DFT results

BiSiTe$_{3}$ (R$\bar{3}$)
functional: r2SCAN+rVV10
hydrogenic acceptor binding energy: 23.2 meV
hydrogenic acceptor radius: 12.7 angstrom
hydrogenic donor binding energy: 5.2 meV
hydrogenic donor radius: 63.1 angstrom
static relative permittivity ε$_{r}$ screening a point charge: 22.7